1. Co3AuSn2 (P-3m1), (10-10) surface, 3.7 Å film: r²SCAN+rVV10 spin polarization around the Fermi energy -9.94 %, highest spin moment of any atom 2.140 Bohr magnetons
2. monoclinic Bi2AgO3F (P21/m, #11), Mg_{Ag} center, site fraction 1/4: LDA calculated maximum gap around the Fermi energy 1.288 eV, calculated occupied-unoccupied gap 0.000 eV